First-principles data

r2SCAN+rVV10 predicts that an O atom (in ClMoO2; bonded to Mo; accepting 2 H bonds from N; one of 2 alike) of the adsorbed product of the step N-H* + MoO2Cl2 → N-MoO2Cl* + HCl on θ-TaN(0001), with a full layer of NH in the places of the next N (surface coverage 1.12 nm⁻²) (remark: an idealized termination; the program warned about the relaxation's electronic state; the product may have lower forms) has a bond length O-Mo of 1.71 Å, a shortest hydrogen-bond length from H to its acceptor (accepted from N) of 2.19 Å and a height above the adsorbate-free surface's top heavy atom of 2.5 Å.